Calculated properties

r²SCAN predicts that CoRh2Se4 (space group C2/m) has an electric field gradient Vzz at Co of 3.75 ×10²¹ V/m², an EFG asymmetry parameter η at the Co site of 0.06, a Co NQCC (absolute value) of 38.0 MHz, a frequency of the uppermost Co NQR line of 8.15 MHz, an electric field gradient Vzz at Rh of 3.74 ×10²¹ V/m² and an EFG asymmetry parameter η at the Rh site of 0.40.